LAK on r2SCAN geometries gives an O atom (bonded to 2 In and 1 Ga; 3.23 Å from the defect) at an O vacancy (charge 0; the missing O was bonded to 2 In and 1 Ga; nearest metals Ga at 1.8 Å, In at 2.1 Å, In at 2.6 Å, In at 3.1 Å and In at 3.2 Å) in amorphous 10:1:1 indium-gallium-zinc oxide (remark: such values missed their lab check; a learned potential made the glass; it may ionize in a larger cell) a NQCC C_Q for ¹⁷O of 3.84 MHz.